Simulation summary

harmonic transition-state theory on r²SCAN+rVV10//rev-vdW-DF2 gives Rh(Me-amd)(CO)₂* -> Rh(CH₃NC(CH₃)NCH₂)(CO)₂* + H* on Rh(111) with 23.5×10¹⁴ B cm⁻² preadsorbed (1.57 nm² cell, Me-amd: N,N'-dimethylacetamidinate) (remark: the same calculation in rev-vdW-DF2 missed its lab check on clean surfaces' barriers; the layer has a lower arrangement that the search missed; the surface itself rearranges; the search may have missed a lower arrangement of the layer; the slab's lower magnetic state isn't used) a reactive sticking coefficient at 300 °C (log10) of 0.0.
HSE06 ΔSCF on r²SCAN+rVV10 geometries predicts that a surface O atom (bonded to 2 Ti, and to B of the adsorbate; level with the adsorbate-free surface's top heavy atom) beside intact adsorbed BF3 on clean anatase TiO₂(101) (surface coverage 0.86 nm⁻²) (remark: its lab check passed, but had no case like this) has an EB(O 1s) (adsorbate-free surface E_vac = 0, calibrated to one experimental line) of 536.41 eV and a ΔEB(O 1s) relative to the substrate line of 0.77 eV.
a mean-field microkinetic model on rev-vdW-DF2 (worse than guessing on published processes) predicts that thermal ALD of Ni on Ni(111) from Ni(CH2CHCH2)2, then NH3, then H2 (doses: 10 Pa for 2 s then 100 Pa for 10 s then 100 Pa for 10 s, with 5 s purges) (remark: this model missed its lab check; the model has no sink for the precursor's carbon, so any that stays limits growth; no growth of Ni, with solid C favoured; that may be false, as this functional puts deposition too far uphill) has a net growth per cycle (GPC) of Ni at 100 °C of 0.12 atoms/nm².
r2SCAN predicts that Nb4N3 (I4/mmm) has a mean net Bader charge per Nb atom of 1.34 e and a mean net Bader charge per N atom of -1.79 e.